Computed values

Calculations on neutral antisite molybdenum on the tantalum sublattice (Mo_Ta) (next to 2 Mo and 6 W) in MoW2Ta3 (No. 65) (36-atom cell, chemical potentials of the pure elements) with N12 (remark: doubtful: it includes the strain energy of another functional's geometry) yield a formation energy of 0.0 eV.
Calculations on a neutral vacancy on the tin sublattice (V_Sn) (next to 4 Au and 2 Cu) in Sn6InCu3Au2 (No. 8) (36-atom cell, chemical potentials of the pure elements) with HSE (remark: doubtful: it includes the strain energy of another functional's geometry) yield a formation energy of 0.9 eV.